DFT results

Q: What does DFT (r2SCAN) give for SnHf2Sr3O9 in P4/mmm (at 2.5 GPa)?
A: The electron effective mass is 0.44 m₀.

Q: What does AM05 give for RuLaCa2O6 in R-3 (remark: doubtful: the gap is so narrow that the bands may be inverted)?
A: The electron effective mass is 0.80 m₀.

Q: What does DFT (LDA) give for cubic perovskite ZrPbO3?
A: The electron effective mass is 0.27 m₀.

Task: estimate the DFT (r2SCAN) result for Ga2SeS in P63mc (+1.5% biaxial strain in the (0001) plane).
Answer: electron effective mass 0.17 m₀

Q: What does DFT (PBEsol) give for W2GaCuO8 in C2/c (-1% biaxial strain in the (100) plane) (remark: doubtful)?
A: The electron effective mass is 1.84 m₀.

Q: What does DFT (r2SCAN) give for a nanosheet of GaTe (-1% biaxial strain in its plane)?
A: The electron effective mass is 0.28 m₀.

Task: estimate the LAK result for Cs3BrI2 in P4/mmm (+1.5% biaxial strain in the (001) plane, other dimensions held).
Answer: electron effective mass 0.51 m₀

Task: estimate the RPBE result for Sr2BaP2O8 in R-3m (+3% biaxial strain in the (0001) plane).
Answer: electron effective mass 0.43 m₀

Task: estimate the GFN1-xTB (tight binding) result for SnSi5C6 in P3m1.
Answer: electron effective mass 0.83 m₀

Task: estimate the DFT (PBEsol) result for ScMg4RbAs4 in P2/m.
Answer: electron effective mass 0.38 m₀

Q: What does mBJ give for Pb2LaNaO6 in I-42m (on the lattice of NaLaSn2O6)?
A: The electron effective mass is 0.29 m₀.

Q: What does DFT (LDA) give for Al2BiLaO6 in I-42m (+1.5% uniaxial strain along [100], other dimensions held)?
A: The electron effective mass is 0.28 m₀.